Computed values

We ran PBEsol on hexagonal CuNi4La [P-6m2, hexagonal] and found that its density of states within about 0.2 eV of the Fermi energy is 0.951 states/eV per atom, its spin polarization P close to the Fermi level is -28.52 % and its highest spin moment of any atom is 0.155 Bohr magnetons.

We ran PBE on rhombohedral ordered Hg0.8Zn0.2S [R3m, rhombohedral] ((10-10)-plane biaxial strain: -2.4%) and found that its average volume per atom is 24.9 Å³/atom.

We ran SevenNet-0 (machine-learned potential) on rhombohedral BiScTi2O6 [R3, rhombohedral] (remark: doubtful: it relaxed to a cell whose proportions differ from the given one's by over 8%) and found that its average volume per atom is 12.1 Å³/atom.

We ran revPBE on monoclinic ordered Ba0.5Ca0.5Cd2Sb2 [P2/m, monoclinic] ([010] axis strained uniaxially by +1.5%) and found that its calculated E_g is 0.00 eV.

We ran rev-vdW-DF2 on trigonal ordered W0.25Mo0.75STe [P3m1, trigonal] ([11-20] axis strained uniaxially by -0.75%) and found that its calculated E_g is 0.00 eV.

When rock-salt GeC [Fm-3m] (+3% biaxial strain in the (001) plane, other dimensions held) is calculated with r2SCAN (remark: doubtful), the lowest optical phonon frequency at Γ (imaginary shown as negative) is -202.8 1/cm.

When BaSrRu2O6 [Amm2] (-1.2% biaxial strain in the (001) plane) is calculated with PBEsol, the density of states within about 0.2 eV of the Fermi energy is 0.642 states/eV per atom, the strain energy is 4.002 meV atom⁻¹ and the mean in-plane stress σ_∥ (positive = tensile) is -4.024 GPa.

When Mo2Al [I4/mmm] is calculated with PET-OMat-S (machine-learned potential), the formation energy is -0.16 eV/atom.